crystal & space group & theory & remark & maximum zone-center phonon frequency (no LO-TO splitting) [1/cm] \\
\hline
Au5BiS4 & P-1 & PET-OMat-S (machine-learned potential) & without LO-TO splitting & 340 \\